Simulation summary

InGaFe (Pmmm) (spins alternating (100) planes) was studied in PBEsol, where its volume equals 17 Å³ per atom.

β-Li3TaO4 (C2/c) (-1% uniaxial strain along [100]) was studied in PBEsol, where its electron effective mass equals 1.52 electron masses.

Within PBEsol, RuCaO3 (P63/mmc) is found to have a formation energy of -1.8 eV per atom.

AuCuAgSn (Ama2) was studied in v2-sregTM, where its calculated band gap equals 0.0 eV.

Within PBEsol+SOC, H4CoO2Br2 (C2/m) is found to have a magnetic moment of 0.3 μB per atom.

Fe3IrN (Pm-3m) was studied in PBEsol, where its bulk modulus equals 236 GPa.

Within optB86b-vdW, Rh7V (P-6m2) (on the lattice of VCo7) is found to have a density of states within about 0.2 eV of the Fermi level of 0.850 states/eV per atom.

Rh2NiSe6 (C2/m) was studied in PET-OMat-S (machine-learned potential) (remark: without LO-TO splitting), where its highest zone-center phonon equals 239 cm⁻¹.